Formula  Space group  Case  Theory  Remark  Result
MgCd2Zn3O6  Pm  -  r2SCAN  -  calculated widest gap in the density of states around EF 0.790 eV; calculated highest occupied to lowest unoccupied eigenvalue gap 0.790 eV
AgHS  Ama2  (110) surface plane, 10.8-Å-thick slab  TPSS  doubtful: it includes the strain energy of another functional's geometry  surface energy σ 0.05 J m-2
Au3In3Sn  R-3  (11-20) surface plane, 8.2-Å-thick slab  PBEsol  -  surface energy σ 0.55 J m-2
AgAlTe2  I-42d  Fe substituting for Al, 10% Fe  r²SCAN+rVV10  -  total magnetic moment per cell 5 μB; largest local magnetic moment (spin contribution) 3.619 μB
Ca2LaYAl4Si4  C2/m  -  r2SCAN  -  bulk modulus K 69 GPa
CuC4N2H4Cl2  C2/m  two-dimensional crystal, thickness 1 layer  HISS  -  ionization energy 7.40 eV
CaZnO2  Pnma  -  r²SCAN+D3(BJ)-ATM  -  formation energy from the elements -2.44 eV per atom
MgCdHg3S5  R3m  (11-20) surface plane, 8.3-Å-thick slab  HSE06  -  mean nearest-neighbor separation 2.457 Å; z_max − z_min of the slab's atomic positions 6.732 Å; shortest nearest-neighbor distance 2.384 Å
ScIr2In  Fm-3m  neutral Sc on the In site, 32-atom host supercell, chemical potentials taken from the elemental phases  r²SCAN+SOC  -  defect formation enthalpy ΔHf -1.63 eV
Sc4HfN4  R-3m  (10-11) surface plane, 8.2-Å-thick slab  HSE03  doubtful: it includes the strain energy of another functional's geometry  surface energy σ 2.33 J m-2
Ag2AlTe3  Cc  (010) surface plane, 6.6-Å-thick slab  HISS  -  calculated electronic band gap 0.00 eV
Sr2CoReO6  P2_1/c  N incorporated on the O sublattice (site 1 of 3), 1 of 24 replaced  PBE0  not the ground state  calculated widest gap in the density of states around EF 1.370 eV; calculated highest occupied to lowest unoccupied eigenvalue gap 1.370 eV; total magnetic moment per cell 9 μB; largest local magnetic moment (spin contribution) 2.677 μB
Sr3CaHf4O12  Pm  Lu incorporated on the Hf sublattice (site 2 of 2), 1 of 8 replaced  r2SCAN  doubtful  substitution energy 3.29 eV
MgCd5Se2Te4  P3m1  Sb incorporated on the Te sublattice (site 3 of 4), 1 of 12 replaced  r2SCAN  -  a-axis lattice constant 4.513 Å; length of lattice vector c 22.32 Å; mean dopant–neighbour distance over the 4 closest atoms 2.765 Å; per-atom volume change ΔV/V0 -0.012 %
Co2Ni  I4/mmm  (100) surface plane, 6.1-Å-thick slab  MS1  -  total magnetic moment per atom 1.52 μB/atom
BaMg2Zn2Ge2  R-3m  (11-20) surface plane, 8.9-Å-thick slab  PET-OMat-S (machine-learned potential)  -  surface energy σ 0.46 J m-2